Nb4Co (Fmmm, #69) / PBEsol (remark: without LO-TO splitting) / maximum zone-center phonon frequency (no LO-TO splitting): 246 1/cm
gamma-tungstic oxide, under 5 GPa pressure / HSE06 (remark: without LO-TO splitting) / maximum zone-center phonon frequency (no LO-TO splitting): 1110 1/cm